[HSE06 on r2SCAN geometries] Si (Fd-3m), Ga on Si's site at the perfect 60° dislocation, Burgers vector 1/2⟨110⟩, line along ⟨110⟩, glide plane (111), core structure: glide set, with a 5/7 ring and its core atoms paired along the line, one defect per 15.4 Å of line (remark: not checked against measurements): most stable charge state (at the core, Fermi level at mid-gap) = -1 e, most stable charge state (in the bulk, Fermi level at mid-gap) = -1 e
[HSE06 on r2SCAN geometries] SiC (P6₃mc, #186), Cl on C's site at the Si core of the basal 90° Shockley partial, 4H polytype, Burgers vector 1/3⟨1-100⟩, line along ⟨11-20⟩, glide plane (0001), core structure: glide set, with the double-period reconstruction, one defect per 12.3 Å of line (remark: not checked against measurements): most stable charge state (at the core, Fermi level at mid-gap) = 3 e, most stable charge state (in the bulk, Fermi level at mid-gap) = 3 e, transition level above the bulk valence band (+3/+2, at the core) = 1.79 eV, transition level above the bulk valence band (+2/+1, at the core) = 1.95 eV, transition level above the bulk valence band (+1/0, at the core) = 2.54 eV, transition level above the bulk valence band (0/-1, at the core) = 2.70 eV